## hexagonal cesium magnesium trichloride
PBE results
remark: without LO-TO splitting
highest Γ-point phonon frequency: 362 cm^-1

## HfCaSc<sub>2</sub>O<sub>6</sub> (R3, no. 146)
PBE results
computed min. direct gap: 4.511 eV

## Sn<sub>2</sub>TiZrS<sub>8</sub>, freestanding sheet, biaxial in-plane strain ε = +3%
LDA results
energy difference ΔE with respect to the unstrained lattice: 16.97 meV/atom
mean normal membrane stress (tension positive): 2.287 N/m

## Bi<sub>2</sub>Te<sub>2</sub>Se, freestanding sheet, biaxial in-plane strain ε = +3%
WC results
remark: doubtful
ionization potential: 6.30 eV